VTiCaO$_5$ [C2/c] / hybrid DFT (HSE06) / optical dielectric constant 4.68 / n 2.16 / Δn 0.106 / below-bandgap Fresnel reflectance 0.135 / electronic polarisability 12.9 Å³ per formula unit